Simulation summary

crystal	case	theory	new O-H bond length in the product [angstrom]
(0001) face of alpha-quartz SiO<sub>2</sub> bearing 9.7 geminal silanols per square nanometer	etch step (*O)SiCl3 + HF(g) → *OH + SiCl3F(g) (HF breaking the last Si-O back bond; once the site has reacted with 1 HCl), in-plane cell area of 1.44 nm²	r2SCAN+rVV10	0.98